Formula & Case & Functional & Remark & Result \\
\hline
pristine α-Al$_2$O$_3$(0001) & Zr atom (bonded to 4 Cl, and to 3 O of the surface) of intact adsorbed ZrCl4, coverage 0.73 per nm² & HSE06 ΔSCF on r²SCAN+rVV10 geometries & not checked against measurements; less sure, as electrons probably drifted into a level that the hole pulls down; less sure for a transition metal in a compound & XPS chemical shift of Zr 3d5/2 vs. Zr bonded to 4 Cl in ZrCl$_4$(g) -1.32 eV \\
(-111)-oriented monoclinic ZrO$_2$ after surface hydroxylation (4.5 × 10¹⁴ OH/cm² in bridging sites) & surface Zr atom (bonded to 6 O, and to S of the adsorbate; 1.2 Å below the adsorbate-free surface's top heavy atom) beside reacted PhSH (split into C6H5S (on Zr) and H (on O)), coverage 0.75 per nm² & PBEsol ΔSCF on r²SCAN+rVV10 geometries & its lab check passed, but had no case like this; other products may be lower; less sure for a transition metal in a compound & Zr 3d5/2 BE shift from the substrate signal -0.01 eV \\
F–Si(100)(2×1) with one Si–F bond per dimer atom & Zr atom (in Cl3Zr; bonded to 3 Cl, and to 3 F of the surface) of reacted ZrCl4 (split into Cl3FZr (with F from the slab, on F) and Cl (on Si)), coverage 0.85 per nm² & HSE06 ΔSCF on r²SCAN+rVV10 geometries & not checked against measurements; other products may be lower; less sure, as electrons probably drifted into a level that the hole pulls down; less sure for a transition metal in a compound & XPS chemical shift of Zr 3d5/2 vs. Zr bonded to 4 Cl in ZrCl$_4$(g) -0.83 eV \\
amorphous SiO$_2$ bearing 4.1 silicon-bound CH$_3$ groups per square nanometer & Zr atom (in a molecule with no bond to the surface; bonded to 4 N) of intact adsorbed Zr(NMe2)4, coverage 0.69 per nm² & r²SCAN ΔSCF on r²SCAN+rVV10 geometries & not checked against measurements; one small patch, and a learned potential made the glass; less sure for a transition metal in a compound & core-level Zr 3d5/2 binding-energy shift (relative to Zr bonded to 4 N in gaseous Zr(NMe2)4) -0.67 eV; initial-state part of the Zr 3d5/2 shift (relative to Zr bonded to 4 N in gaseous Zr(NMe2)4) -0.10 eV; final-state (screening) part of the Zr 3d5/2 shift (relative to Zr bonded to 4 N in gaseous Zr(NMe2)4) -0.57 eV \\
bare Ir(111) slab & Zr atom (bonded to 4 Cl, and to 2 Ir of the surface) of intact adsorbed ZrCl4, coverage 0.98 per nm² & PBEsol ΔSCF on r²SCAN+rVV10 geometries & not checked against measurements; less sure for a transition metal in a compound & XPS chemical shift of Zr 3d5/2 vs. Zr bonded to 4 Cl in ZrCl$_4$(g) (adsorbate-free surface work function added) -3.07 eV \\
bare Ru(0001) slab & Zr atom (bonded to 3 N and 5 C) of intact adsorbed ZrCp(NMe2)3, coverage 0.99 per nm² & PBEsol ΔSCF on r²SCAN+rVV10 geometries & not checked against measurements; less sure for a transition metal in a compound & core-level Zr 3d5/2 binding-energy shift (relative to Zr bonded to 3 N and 5 C in gaseous ZrCp(NMe2)3, after adding the adsorbate-free surface's work function) 0.24 eV \\